CH<sub>3</sub>C(CH<sub>2</sub>)NH<sub>2</sub> on Ni-terminated δ-Ni<sub>2</sub>Si(100), axes b < a < c; RPBE//rev-vdW-DF2 (remark: the same calculation in rev-vdW-DF2 missed its lab check on binding energies); harmonic free energy of adsorption at 10 Pa (200 °C) 0.59 eV; harmonic free energy of adsorption at 10 Pa (300 °C) 0.88 eV; harmonic free energy of adsorption at 10 Pa (400 °C) 1.16 eV
SiH<sub>2</sub>Br<sub>2</sub> on Mo(111); optB88-vdW//rev-vdW-DF2 (remark: the same calculation in rev-vdW-DF2 missed its lab check on binding energies; some starts fell apart, so it may be short-lived); harmonic free energy of adsorption at 10 Pa (200 °C) 0.26 eV; harmonic free energy of adsorption at 10 Pa (300 °C) 0.51 eV; harmonic free energy of adsorption at 10 Pa (400 °C) 0.75 eV